TASK run on Pb₃Zn₂SeSTe₃ (Cm, No. 8) finished: hole conductivity effective mass (directional harmonic mean) = 0.584 m_0
BEEF-vdW run on Ba2SiS2Se2 (P21/m) (remark: doubtful) finished: hole conductivity effective mass (directional harmonic mean) = 1.113 m_0